First-principles data

compound & case & functional & remark & result \\
\hline
SiH4 adsorbed on bare rutile-phase SnO2(110) & coverage 0.78 × 10¹⁴ cm⁻², molecular state & RPBE-D3//r²SCAN+rVV10 & not checked against measurements; depends on the slab's thickness; at best metastable, as a reacted form is lower in r2SCAN+rVV10 & adsorption energy (negative if bound) -0.42 eV \\
amorphous Al2O3 with 7.2 OH/nm² & reaction [C4H7O2]* + Mo(CO)6 → [C4H7O2]Mo(CO)5* + CO at a full inhibitor layer of butanoic acid (bound by nPrCOOH + OH* → C4H7O2* + H2O; 4.5 per nm²), less one molecule per cell,, 1.11 nm² periodic slab, gas held at 10 Pa & transition-state theory on optB88-vdW//r²SCAN+rVV10 & not checked against measurements; an unconfirmed saddle; one patch of a glass that a learned potential made; the reference layer relaxed to a lower form; the slab has a lower form; with estimated vibrations & log10 of the net rate per site in s⁻¹, ignoring competing reactions (150 °C) -8.1; log10 of the net rate per site in s⁻¹, ignoring competing reactions (250 °C) -6.7; log10 of the net rate per site in s⁻¹, ignoring competing reactions (350 °C) -5.7 \\